Simulation summary

monoclinic Ba12PdPt5 [C2/m] by r2SCAN+rVV10 => 5d-projected local density of states at the Fermi level per eV per barium atom 0.47, 4d-projected local density of states at the Fermi level per eV per palladium atom 0.028, 5d-projected local density of states at the Fermi level per eV per platinum atom 0.030
monoclinic Ag3FSe [P2_1/c] by HSE06 => calculated VBM–CBM gap 0.7 eV
monoclinic CsCu2F5 [P2_1/c] by HSE06 => calculated Eg (direct) 4.55 eV
monoclinic Ir2MgY2 [C2/c] by r2SCAN => DOS at EF with SOC 0.35 per eV per atom, E_coh with spin-orbit coupling 5.29 eV atom⁻¹